bare p(2×2) buckled-dimer (100) surface of silicon modified by adding 5.1 HBr per square nanometer, recoil ejection of SiHBr from the surface, kick along the outward normal to the group SiHBr as a whole, which has 2 Si-Si bonds to the surface and whose Si lies 2.12 Å below the highest atom, 1.18 nm² cell at 0 K, one trajectory after a recoil of 10.37 eV by r2SCAN molecular dynamics -> sphere-integrated magnetic moment on the SiHBr fragment after 13.53 fs 0.00 μ_B, sphere-integrated magnetic moment on the SiHBr fragment after 26.5 fs 0.00 μ_B, sphere-integrated magnetic moment on the SiHBr fragment after 39.7 fs 0.00 μ_B, sphere-integrated magnetic moment on the SiHBr fragment after 57.3 fs 0.00 μ_B, sphere-integrated magnetic moment on the SiHBr fragment after 74.9 fs 0.41 μ_B, sphere-integrated magnetic moment on the SiHBr fragment after 96.9 fs 0.22 μ_B